DFT results

Formula  Space group  Theory  Calculated energy gap [eV]
Hf2SnSiO8  I-4m2  HSE06  5.31